Calculated properties

crystal & system & method & remark & result \\
\hline
biaxially strained (−1.5%) clean Ge(001)-(2×1) & reaction SiH4(g) → SiH3* + H* (dissociative adsorption) at the two atoms of one dimer (bare Ge and bare Ge), A = 2.48 nm² per surface cell & HSE06-D3(BJ)//r²SCAN+rVV10 & r2SCAN+rVV10 missed its lab check on barriers & surface reaction barrier from the adsorbed reactant, E_act 0.71 eV; energy of the transition state above the separated reactants 0.24 eV; ΔE‡_rev 1.78 eV; E_a,overall (largest energy increase from any state to a later one) 0.71 eV \\
otherwise hydrogen-terminated Si(001)-2×1 surface & reaction F* + H* → HF(g) (recombinative desorption) at the two atoms of one dimer (Si-F and Si-H), in-plane supercell area of 2.36 nm² & r²SCAN+rVV10 & this method missed its lab check on barriers; the saddle may be that of another motion & E_a 2.95 eV; backward activation energy from the adsorbed product complex 0.01 eV; effective activation barrier E_eff (maximum height of any state above any preceding state, desorption included) 3.26 eV \\
dried amorphous SiO2, with strained, exposed Si and 1.4 free OH per nm² & reaction O-H* + B2H6 → O-B2H5* + H2, 1.45 nm² cell & ωB97M-V//r²SCAN+rVV10 & r2SCAN+rVV10 missed its lab check on barriers; one patch of a glass that a learned potential made; other bonds change too; the slab has a lower form & E_TS − E_IS, with the adsorbed state as initial state (IS) 1.12 eV; saddle-point energy relative to the isolated reactants 0.71 eV \\
clean Si(001)-(2×1) with one Ge substituted at the closest like top-layer site that is not bonded to the reaction site & reaction SiH3CH3(g) → SiH2CH3* + H* (dissociative adsorption) at the two atoms of one dimer (bare Si and bare Si), A = 2.36 nm² per surface cell & rev-vdW-DF2//r²SCAN+rVV10 & r2SCAN+rVV10 missed its lab check on barriers & surface reaction barrier from the adsorbed reactant, E_act 0.42 eV; energy of the transition state above the separated reactants -0.18 eV; ΔE‡_rev 1.92 eV; E_a,overall (largest energy increase from any state to a later one) 0.42 eV \\